1. R8 Si: DFT-PBEsol (remark: doubtful: it includes the strain energy of another functional's geometry) energy with respect to the hexagonal diamond structure 106.6 meV/atom